Computed values

When Y5SbP4 (space group R-3m) is calculated with r²SCAN, the elastic stiffness C11 is 152 GPa, the elastic stiffness C12 is 41.6 GPa, the elastic stiffness C13 is 56.9 GPa, the elastic stiffness C33 is 147 GPa, the elastic stiffness C44 is 70.7 GPa and the elastic stiffness C14 is 17.8 GPa.

When La6Sb3P2Te (space group C2/m) is calculated with r2SCAN+rVV10, the shortest La–P bond length is 3.05 Å, the shortest La–Sb bond length is 3.15 Å and the shortest La–Te bond length is 3.22 Å.

When CrNiPt2 (space group I4/mmm) is calculated with r²SCAN, the orbital-resolved DOS at E_F for Cr 3d (eV⁻¹ per Cr atom) is 0.95, the orbital-resolved DOS at E_F for Ni 3d (eV⁻¹ per Ni atom) is 1.32 and the orbital-resolved DOS at E_F for Pt 5d (eV⁻¹ per Pt atom) is 0.56.

When Cs3Sn4Cl12 (space group Im-3m) is calculated with r2SCAN+rVV10, the DOS at the Fermi level is 0.12 per eV per atom.

We ran r²SCAN on ScIrSi3 (space group I4mm) and found that its ε_2 at 3 eV excluding the intraband (Drude) term is 15 and its ε_2 at 5 eV excluding the intraband (Drude) term is 9.7.

When Zr3Rh2PdZn3 (space group P-62m) is calculated with r²SCAN, the G is 42.7 GPa, the Young's modulus E is 117 GPa, the Poisson ratio is 0.37, the D_calc is 8.54 g cm⁻³, the inverse volume compressibility is 147 GPa and the A_U is 0.55.

When SrSbF7 (space group P-1) is calculated with r²SCAN, the electron effective mass m_n* (density of states) is 0.93 m_0, the effective density of states in the conduction band at 300 K is 2.3e+19 cm⁻³, the energy separation to the next conduction band is 0.81 eV, the hole eff. mass is 3.4 m_0, the density of states effective mass of holes is 10 m_0 and the N_v at 300 K is 8.5e+20 cm⁻³.

When MnAgAuZn (space group F-43m) is calculated with r²SCAN, the D(E_F) with spin-orbit interaction is 0.35 per eV per atom.

When Y8Ge5Bi (space group I-4) is calculated with r²SCAN, the number of 6s electrons per bismuth atom in filled states is 1.6, the DOS-weighted average of E − E_F over occupied Bi 6s states is -11.63 eV, the number of 6p electrons per bismuth atom in filled states is 3.8 and the DOS-weighted average of E − E_F over occupied Bi 6p states is -3.10 eV.

When Ca3CrTa3N8 (space group R-3m) is calculated with r²SCAN, the electron effective mass m_n* (density of states) is 0.64 m_0, the effective density of states in the conduction band at 300 K is 1.3e+19 cm⁻³, the energy distance to the next-lowest conduction band with the same spin orientation is 0.02 eV, the hole eff. mass is 1.0 m_0, the density of states effective mass of holes is 1.0 m_0 and the N_v at 300 K is 2.6e+19 cm⁻³.

We ran r2SCAN+U on CrTa2O5N (space group Cmmm) and found that its number of 2p electrons per nitrogen atom in filled states is 4.1 and its occupied N 2p band center relative to the valence band maximum is -2.31 eV.

When BaAgSn2Se6 (space group C2/c) is calculated with r2SCAN+rVV10, the principal component of the electric field gradient at the tin site is 15.5 ×10²¹ V/m² and the EFG asymmetry (Sn) is 0.31.

When Mn5Ru3 (space group Cmmm) is calculated with r²SCAN, the lightness in the CIE L*a*b* color space is 83, the CIELAB red-green coordinate a* is 0.00, the b* (CIELAB color) is -1 and the C* is 1.

We ran r²SCAN on CoNi3Si8 (space group Pm-3m) and found that its ε_2 at 0.5 eV excluding the intraband (Drude) term is 29, its ε_2 at 0.75 eV excluding the intraband (Drude) term is 32, its ε_2 at 1 eV excluding the intraband (Drude) term is 16, its ε_2 at 1.25 eV excluding the intraband (Drude) term is 9.5, its ε_2 at 1.5 eV excluding the intraband (Drude) term is 8.2 and its ε_2 at 2 eV excluding the intraband (Drude) term is 8.7.

When ZrNb2Pd9 (space group I4/mmm) is calculated with r²SCAN, the lightness in the CIE L*a*b* color space is 79, the CIELAB red-green coordinate a* is 1, the b* (CIELAB color) is -4 and the C* is 5.

When Rb2KAsF6 (space group Fm-3m) is calculated with r²SCAN, the electron effective mass m_n* (density of states) is 11 m_0, the effective density of states in the conduction band at 300 K is 9.6e+20 cm⁻³, the energy separation to the next conduction band is 0.33 eV, the hole eff. mass is 3.3 m_0, the density of states effective mass of holes is 7.1 m_0 and the N_v at 300 K is 4.8e+20 cm⁻³.